First-principles data

Q: What does r²SCAN+rVV10 give for the etch step *RuO2 + *Cl → RuO2Cl(g) (the Ru is an adatom, and takes Cl from the terrace) on Ru(10-10) with 6.5 Cl per nm² on its terrace (0.92 nm² cell) (remark: r2SCAN+rVV10's magnetism here may be an artefact)?
A: The Ru-Cl distance at the transition state (a bond that the reaction forms) is 2.36 Å, the Ru-Cl distance at the transition state (a bond that the reaction breaks, shorter of two) is 3.21 Å, the Ru-Cl distance at the transition state (a bond that the reaction breaks, longer of two) is 4.49 Å and the lower bound on the transition state's imaginary frequency is 82 cm-1.